Simulation summary

Σ99 (771)[1-10] symmetric tilt grain boundary in rock-salt TiN / RPBE (remark: not checked against measurements; a lower structure may exist) / GB energy: 1.583 J m-2
[1-10] symmetric tilt boundary Σ17(223) in Rh (fcc) / RPBE (remark: the same calculation in r2SCAN missed its lab check) / GB energy: 1.053 J m-2
Σ3 (112)[1-10] symmetric tilt grain boundary in rock-salt HfN / RPBE (remark: not checked against measurements) / GB energy: 1.502 J m-2
the (-101) twin boundary in β-Ga2O3 / r²SCAN (remark: not checked against measurements) / GB energy: 1.146 J m-2 / GB excess volume per unit area: 0.08 Å